Task: estimate the PET-OMat-S (machine-learned potential) result for SrCa (P4/mmm).
Answer: energy of mixing from Ca and Sr in the Fm-3m structure 17.54 meV/atom

Q: What does GGA-PBE give for gold replacing iron in iron indium sulfide (FeIn2S4) (I4_1/amd) (1 in 4)?
A: The density of states within about 0.4 eV of the Fermi level is 0.317 states/eV per atom, the spin polarisation near the Fermi level is -74.93 %, the net spin moment of the cell is 13 μB and the largest spin moment on one atom is 3.359 μB.

Task: estimate the GGA-PBE result for GaInO3 (R3c).
Answer: formation energy -1.64 eV per atom

Task: estimate the LDA result for the (010) surface of Zr2NbCN2 (Imm2) (9.1 Å film).
Answer: density of states within about 0.2 eV of the Fermi level 0.365 states/eV per atom